First-principles data

hafnon (hafnium silicate), Ba-for-Si substitution
functional: r2SCAN with HSE06 band edges + a polaron self-interaction correction
remark: a charge may not be stable; such peaks were too low in GaN
free-to-bound emission peak (radiative electron capture, initial q = -1): 2.76 eV

Al7BN8 (Cm), Li-for-B substitution, alloy with an ordered atomic arrangement
functional: r2SCAN with HSE06 band edges + a polaron self-interaction correction
remark: such peaks were too low in GaN
free-to-bound emission peak (radiative electron capture, initial q = -1): 2.59 eV

tetragonal PbTiO3 (P4mm), Rh on Ti's site
functional: r2SCAN with HSE06 band edges
remark: such peaks were too low in GaN
free-to-bound emission peak (radiative electron capture, initial q = 0): 1.43 eV

rhombohedral barium titanate (R3m), Sb-for-Ba substitution
functional: r2SCAN with HSE06 band edges
remark: such peaks were too low in GaN
free-to-bound emission peak (radiative electron capture, initial q = +3): 1.90 eV